[r²SCAN] K2LaNb2O7 (I4/mmm, No. 139): total magnetic moment per atom = 0.00 μB/atom
[r²SCAN] BaSr2Cu6Al3 (P-3m1, No. 164): total magnetic moment per atom = 0.00 μB/atom
[r²SCAN] AgTiO(BO3) (P-6, No. 174): total magnetic moment per atom = 0.00 μB/atom
[r²SCAN] CaHF (F-43m): total magnetic moment per atom = 0.00 μB/atom
[r2SCAN+rVV10] AuIn4 (P4/mcc, No. 124): total magnetic moment per atom = 0.00 μB/atom
[r2SCAN+rVV10] chalcopyrite cadmium tin phosphide: total magnetic moment per atom = 0.00 μB/atom
[r²SCAN] lithium uranate (Pbam, No. 55): total magnetic moment per atom = 0.00 μB/atom
[r²SCAN] LiBaCl3 (Cmcm, No. 63): total magnetic moment per atom = 0.00 μB/atom